compound  symmetry  case  functional  remark  result  experiment
ordered CoGe$_{0.4}$Si$_{0.6}$  P4/mmm  +1.5% (001) biaxial strain  PBEsol  -  magnetization M 0.26 μ_B/atom  -
PbMoO$_5$  Amm2  -  HSE06  -  computed energy gap 1.09 eV  -
NbS$_2$  -  ultrathin sheet  PET-OMat-S (machine-learned potential)  without LO-TO splitting  maximum zone-center phonon frequency (no LO-TO splitting) 380 1/cm  -
TaNiH  Amm2  -  MACE-MPA-0 (machine-learned potential)  -  formation energy per atom -0.09 eV/atom  -
PdCo$_3$GeSi$_3$  Pm  -  PBE  doubtful: it includes the strain energy of another functional's geometry  formation energy per atom -0.44 eV/atom  -
CaPbS2  P4/mmm  -  PBE  -  crystallographic density D$_x$ 5.095 g/cc; mean nearest-neighbour (NN) spacing 2.936 Å; a 4.157 Å; c-axis lattice parameter 5.872 Å; average nearest-neighbor distance at the 6-coordinate S site 2.938 Å  -
GaCl2  Pnna  -  PBE  -  computed direct gap E$_g$,dir 3.524 eV  -
SrBaHfSnO$_6$  P4/mmm  -  PBEsol  -  formation energy per atom -2.92 eV/atom  -
CeRu2Si2  I4/mmm  -0.5% isotropic strain within the (001) plane  r2SCAN  -  energy difference ΔE with respect to the unstrained lattice 1.055 meV atom⁻¹; mean biaxial stress (tension positive) -1.792 GPa  -
MgCdZnO$_3$  P3m1  uniaxially strained by -0.75% along [1$\bar{1}$00]  WC  -  harmonic average of the effective mass of holes over crystal directions 1.084 m_e  -
TiO$_2$-II  Pbcn  uniaxially strained by -0.5% along [001]  vdW-DF-C09  without LO-TO splitting  maximum zone-center phonon frequency (no LO-TO splitting) 817 1/cm  unstrained TiO2 (rutile, P42/mnm): highest zone-centre phonon = 826 cm⁻¹ (B2g, highest Raman-active mode)
ordered TaGa$_{0.5}$Al$_{0.5}$  Pmmm  -2.25% (001) biaxial strain  PBEsol  -  a 2.746 Å; length of lattice vector b 4.040 Å; c-axis lattice parameter 5.680 Å; crystallographic density D$_x$ 12.09 g/cc; mean nearest-neighbour (NN) spacing 2.746 Å; minimum distance from Al to its nearest neighbors 2.746 Å  -